Computed values

At the HSE06 hybrid DFT level, Br6CoK2 in R-3m shows a calculated band-gap energy of 0.00 eV.